Formula  Symmetry  Case  Method  Result  experiment
Ni<sub>2</sub>MnGa  I4/mmm  (100)-oriented surface, 5.6 Å film  vdW-DF-C09  computed band gap 0.00 eV  bulk Ni2MnGa (phase not stated): band gap = 0 eV (metallic, no gap)
Cd<sub>2</sub>ZnS<sub>3</sub>  C2  -  PBE0@PBE  computed band gap 3.10 eV  -
Al<sub>5</sub>P<sub>3</sub>N<sub>2</sub>  R3m  (11-20)-oriented surface, 3.6 Å film  hybrid DFT (HSE06)  computed smallest direct gap 2.838 eV  -
CoAl<sub>2</sub>  P-3m1  (11-20)-oriented surface, 5.5 Å film  DFT-PBEsol  surface energy 1.79 J/m2  -
In<sub>4</sub>AlAs<sub>2</sub>Sb<sub>3</sub>  Cm  (010)-oriented surface, 8.9 Å film  hybrid DFT (HSE06)  electron affinity 3.63 eV  -
Mn6Ni16P7  Fm-3m  C substituting for P (site 1 of 2), 1 in 7  DFT-PBEsol  lattice constant a 10.74 Å; mean distance from the doped site to its 8 nearest neighbours 2.082 Å; change in volume per atom -2.776 %  -
IrPtGe<sub>2</sub>  Pmn2<sub>1</sub>  (100)-oriented surface, 3.7 Å film  DFT (LDA)  mean distance to the nearest neighbour 2.450 Å; distance between the film's outermost nuclei 2.639 Å; shortest distance between two atoms 2.450 Å  -
PdSb2  C2/c  (001) surface, 6.0 Å film  MACE-MPA-0 (machine-learned potential)  surface energy 0.54 J/m2  -